DFT results

According to DFT-r2SCAN, MoPtZr2 (Fm-3m) has a volume of 18.3 Å³ per atom.

At the PET-OMAD-S (machine-learned potential) level, AsCa4Na4P3 (P-43m) shows a formation energy of -0.82 eV per atom.

At the SevenNet-l3i5 (machine-learned potential) level, GaLa2Pt (Amm2) shows a lowest optical phonon at the zone centre (negative if imaginary) of 54.59 cm⁻¹.

According to DFT-HSE06, BiCl6InRb2 (R3) has a lattice constant a of 7.932 Å, a lattice constant c of 20.04 Å, a density of 3.228 g/cm³, a mean distance to the nearest neighbour of 2.883 Å and a mean distance from Cl to its nearest neighbour of 2.725 Å.

According to TPSS, GaPt (P63/mmc) has a density of states within about 0.2 eV of the Fermi level of 0.236 states/eV per atom.

According to HISS, IrTi5 (Cmmm) has a calculated band gap of 0.00 eV.

According to HSEsol, AgLiS (F-43m) (in the unit cell of LiAgSe) has a calculated band gap of 1.37 eV.

According to r²SCAN+D3(BJ)-ATM, Ca2MgPd2 (Immm) (under biaxial strain of +0.8% in the (001) plane) has a density of states within about 0.2 eV of the Fermi level of 0.400 states/eV per atom, an energy relative to the unstrained cell of 1.081 meV/atom and a mean in-plane stress, positive in tension of 0.945 GPa.